Simulation summary

With LAK with a full core hole on r2SCAN geometries, we obtain for an O atom (neighbours In at 2.06 Å (which has 5 O), In at 2.09 Å (5 O), In at 2.13 Å (5 O)) in a-InZnO (In:Zn = 2:1) (defect-free, melt-quenched sample 8, broadened by 1 eV, energy scale aligned to the experimental peak of ZnO) (remark: not checked against measurements; a learned potential made the glass) an O K-edge XANES peak height (absolute cross section, peak 1 of 2) of 1.03 Mb and an absolute height of the 2nd of 2 peaks in the oxygen K-edge absorption spectrum of 0.82 Mb.
Calculations on an O vacancy near the interfaces of ZrO₂ over SiO₂ on Si(001) (3.7 Å into the amorphous ZrO2 from interface 3, the second interface of SiO2 with ZrO2, at a site bonded to 3 Zr, Fermi level at the VBM of Si, against O2 molecules) with r2SCAN meta-GGA (remark: one site in one model; not checked against measurements) yield a defect formation energy in charge state +1 of 5.94 eV and a defect formation energy in charge state 0 of 6.29 eV.